Computed values

Formula  System  Functional  Remark  log_10 r for barrier crossing from the gas phase (r in s⁻¹ per unoccupied site, p = 1 Torr, T = 100 °C)  log_10 r for barrier crossing from the gas phase (r in s⁻¹ per unoccupied site, p = 1 Torr, T = 200 °C)  log_10 r for barrier crossing from the gas phase (r in s⁻¹ per unoccupied site, p = 1 Torr, T = 300 °C)  log_10 r for barrier crossing from the gas phase (r in s⁻¹ per unoccupied site, p = 1 Torr, T = 400 °C)
β-Si3N4(0001) with 6.0 NH2 and 6.0 NH per nm²  reaction N-WF3(NH2)2* + NH3 → N-WF2(NH2)3* + HF (co-reactant's ligand exchange; following N-H* + WF6 → N-WF5* + HF and then N-WF5* + NH3 → N-WF4(NH2)* + HF and then N-WF4(NH2)* + NH3 → N-WF3(NH2)2* + HF; the grafted W is bonded to one N of the surface; one surface proton has also moved), 1.50 nm² cell  transition-state theory on RPBE//r²SCAN+rVV10  r2SCAN+rVV10 missed its lab check on barriers; a higher saddle may lie on the way; the products lie above the transition state; this method's largest rise lies between other states  -6.4  -4.5  -3.1  -2.2